Computed values

Pb_Li (next to 8 Li) in beta-lithium antimonide (16.7% Pb) was studied in DFT (PBEsol), where its computed widest gap near the Fermi level equals 0.310 eV and its computed gap between filled and empty levels equals 0.000 eV. In the lab, undoped Li3Sb (β, Fm-3m) shows a band gap of 1.25 eV.

Within r2SCAN0, ordered In2Si0.5Ge1.5O7 (R-3m) (remark: doubtful: it includes the strain energy of another functional's geometry) is found to have an energy of mixing from In2Ge2O7 and In2Si2O7 in the Fd-3m structure of -0.978 meV/atom.

V_Se^0 in chromium diselenide (CrSe2) (P63/mmc) (under +1% of biaxial strain in the (0001) plane, 24-atom cell) was studied in DFT (LDA) (remark: doubtful), where its net spin moment of the cell equals 4.088 μB and its largest spin moment on one atom equals 1.682 μB.

Within DFT (PBEsol), a neutral Sn vacancy (site 1 of 2) in Sn (P63/mmc) (32-atom cell) is found to have a mean outward shift of the defect site's first shell of neighbours of -0.551 Å and a largest shift of a host atom of 0.806 Å.

Within DFT (LDA), the (010) facet of ordered In0.6Ga0.4P0.6As0.4 (Imm2) (8.1 Å film) is found to have a mean distance to the nearest neighbour of 2.431 Å, a distance between the film's outermost nuclei of 6.765 Å and a shortest distance between two atoms of 2.315 Å.

Within PBE+D3(BJ), a two-dimensional crystal of ordered In0.5Ga0.5Se (R3m) (1 layer) (remark: doubtful) is found to have an ionization potential of 5.84 eV.

Within WC, the (010) facet of baddeleyite-type hafnia (10.3 Å film) (remark: doubtful: it includes the strain energy of another functional's geometry) is found to have a surface energy of 2.75 J/m2.

Within DFT (r2SCAN), Ga_Si (site 5 of 9) in ordered Ge0.1Si0.9 (R3m) (1 in 36) (remark: doubtful) is found to have a largest spin moment on one atom of 0.042 μB.